Calculated properties

Task: estimate the learned potential, on a structure that it relaxed and DFT didn't result for Ir2AlSi3(111) surface (Pn-3m).
Answer: ΔE_C* (MLFF energy and relaxation, not DFT-relaxed) 3.56 eV, E_ads of CH3 (MLIP energy and geometry, no DFT relaxation) -0.25 eV and adsorption energy difference (C minus CH3) from a machine-learning interatomic potential at its own optimized geometry without DFT reoptimization 3.81 eV

Q: What does learned potential, on a structure that it relaxed and DFT didn't give for PdPtSb2(10-10) surface (P-3m1)?
A: The ΔE_C* (MLFF energy and relaxation, not DFT-relaxed) is 4.34 eV, the E_ads of CH3 (MLIP energy and geometry, no DFT relaxation) is 0.78 eV and the adsorption energy difference (C minus CH3) from a machine-learning interatomic potential at its own optimized geometry without DFT reoptimization is 3.55 eV.

Q: What does learned potential, on a structure that it relaxed and DFT didn't give for Cr3GeC(130) surface (Cmcm)?
A: The ΔE_C* (MLFF energy and relaxation, not DFT-relaxed) is 1.55 eV.